Simulation summary

ordered PtSe<sub>1.8</sub>Te<sub>0.2</sub> (space group Cm), 2D slab, 1 layer thick / rVV10 / cleaving energy 0.5 J/m²
HfSSe (space group C2/c), 2D slab, 2 ML / SevenNet-0+D3(BJ) (machine-learned potential) / cleaving energy 0.4 J/m²
TiZrHfS6 (space group Cm, #8), nanosheet, 2 layers / rVV10 / cleaving energy 0.4 J/m²
GeAs<sub>2</sub> (space group Pbam), 2D slab, 1 layer thick / rVV10 / cleaving energy 0.4 J/m²
SbSeCl (space group P6<sub>3</sub>mc), 2D slab, 1 layer thick / r²SCAN+D3(BJ) / cleaving energy 0.3 J/m²
Pd<sub>3</sub>V<sub>2</sub>S<sub>8</sub> (space group P-3m1), 2D slab, 3 ML / HSE06+D3 / cleaving energy 0.3 J/m²
ScSbS<sub>3</sub> (space group P2<sub>1</sub>/m), 2D slab, 2 ML / PET-OMat-S+D3(BJ) (machine-learned potential) / cleaving energy 0.3 J/m²
HfSn<sub>2</sub>S<sub>2</sub>Se<sub>4</sub> (space group C2/m), 2D slab, 1 layer thick / rVV10 / cleaving energy 0.4 J/m²
Hf<sub>3</sub>S<sub>2</sub>SeTe<sub>3</sub> (space group Cm), 2D slab, 2 ML / r²SCAN+D3(BJ) / cleaving energy 0.3 J/m²
LaHBr<sub>2</sub> (space group P6<sub>3</sub>/mmc), 2D slab, 1 layer thick / vdW-DF2 / cleaving energy 0.2 J/m²
Hf<sub>2</sub>TaSe<sub>6</sub> (space group R-3), 2D slab, 1 layer thick / r²SCAN+D3(BJ) / cleaving energy 0.4 J/m²
Zr3TiTe8 (space group R-3m), sheet, 2 layers / rVV10 / cleaving energy 0.4 J/m²